DFT results

At the RPA@r2SCAN level, CaAl₂SiGeO₈ (space group No. 143) shows an excess enthalpy over a mechanical mixture of P3̄ CaAl₂Si₂O₈ and P3̄ CaAl₂Ge₂O₈ of 5.664 meV per atom.